PET-OMat-S (machine-learned potential) gives a neutral Ga-on-Sb antisite (site 1 of 2) in Ga$_{8}$N$_{3}$P$_{3}$Sb$_{2}$ (Pm, No. 6) (32-atom supercell, referenced to the pure elements) a formation energy E$_{f}$ of 0.52 eV. r²SCAN+D3(BJ) gives a sheet of InGaSe2 (P3m1) (1 layer) a mean nearest-neighbour distance of 2.556 angstrom, a thickness d from the bottommost to the topmost atom of 5.073 angstrom and a lattice parameter a of 3.877 angstrom. HSE06 predicts that Sn incorporated on the Bi sublattice in NiBiF$_{5}$ (C2/c, No. 15) (1 of 4 replaced) (remark: not the ground state) has a calculated widest band gap in the vicinity of the Fermi level of 1.820 eV, a calculated energy separation between the highest filled and lowest empty states of 1.666 eV, a net spin magnetisation per cell of 7 μB and a largest local magnetic moment (spin contribution) of 1.793 μB. PBEsol predicts that a (311) slab of IrSn$_{2}$ (about 8 Å thick, with germanium in place of the outermost tin) has a mean nearest-neighbour distance of 2.511 angstrom, a thickness d from the bottommost to the topmost atom of 5.947 angstrom and a minimum distance d$_{min}$ from a substitution site to any atom in the rest of the slab of 2.362 angstrom. AM05 gives a Sc$_{2}$RuCo(110) slab (Fm$\bar{3}$m, No. 225) (8.8 Å thin film) a WF of 3.42 eV. SCAN+rVV10 predicts that the (101) surface of IrCo4 (I4/m) (8.9 Å film) has a WF of 4.79 eV. BEEF-vdW predicts that a 2D sheet of AsP (R$\bar{3}$m, No. 166) (2-layer stack) has a cleavage energy of 0.09 J/m2. OFR2 gives VW$_{2}$Cr$_{3}$ (P4/mmm, No. 123) a calculated VBM–CBM gap of 0.00 eV. MACE-MPA-0 (machine-learned potential) gives a MgPdGa(100) slab (I4mm, No. 107) (4.9 Å thin film) a surface energy γ of 1.17 J/m2. HSE12s gives Cu$_{4}$Ni (I4/m, No. 87) a D(E) averaged from about 0.4 eV below to about 0.4 eV above E$_{F}$ of 0.275 states/eV per atom. r²SCAN gives Zr incorporated on the vanadium sublattice (site 2 of 2) in SrTa$_{2}$V$_{2}$O$_{11}$ (Cm, No. 8) (1 of 4 replaced) a substitution energy E$_{sub}$ of 0.48 eV. r²SCAN gives a neutral vacant Ti site in TiTaPt$_{2}$Al$_{4}$ (Pmm2, No. 25) (32-atom supercell, referenced to the pure elements) a formation energy E$_{f}$ of 1.38 eV. r²SCAN gives a neutral N-on-P antisite in GaAl$_{3}$N$_{3}$P (Amm2, No. 38) (64-atom supercell, referenced to the pure elements) a formation energy E$_{f}$ of -3.08 eV. r²SCAN+SOC predicts that a K$_{2}$PdS$_{2}$(010) slab (Cmc2$_{1}$, No. 36) (11.5 Å thin film) has an ionisation energy of 3.15 eV. TASK gives S substituting for Br (site 2 of 2) in FeZrBr6 (C2/m) (1 in 24) (remark: doubtful: the run may have ended in a false, metastable or unconverged electronic or spin state) a largest local magnetic moment (spin contribution) of 3.899 μB. r²SCAN predicts that a Mg$_{2}$Y$_{3}$Sc(101) slab (P4/mmm, No. 123) (3.5 Å thin film) has a D(E) averaged from about 0.2 eV below to about 0.2 eV above E$_{F}$ of 2.161 states/eV per atom.